{"formula": "AlSb₂Sr₆", "sg": "P-62m", "xc": "BLYP", "density of states within about 0.2 eV of the Fermi energy [states/eV per atom]": 0.769}
{"formula": "(11-20)-oriented CoSi₄Ti surface", "sg": "R-3m", "case": "5.4 Å thick film", "xc": "HSE06", "density of states within about 0.2 eV of the Fermi energy [states/eV per atom]": 0.311}
{"formula": "(11-20)-oriented AlMoN₂ surface", "sg": "P3m1", "case": "7.5 Å thick film", "xc": "HSE06", "density of states within about 0.2 eV of the Fermi energy [states/eV per atom]": 0.092}
{"formula": "La₂Pd₂Sn", "case": "(100) thin film, thickness: approx. 12 Å, indexing: ordered cell, substitution: Lu for outermost La", "xc": "r²SCAN", "density of states within about 0.2 eV of the Fermi energy [states/eV per atom]": 0.436}